{"formula": "ordered Mg0.125Zn0.875Se", "sg": "F-43m, no. 216", "case": "P_{Mg}, ordered alloy", "xc": "r2SCAN", "distance from the P atom to its nearest neighbour, Zn (charge -1) [Å]": 2.37, "displacement of the P atom from the lattice site (charge -1) [Å]": 0.86}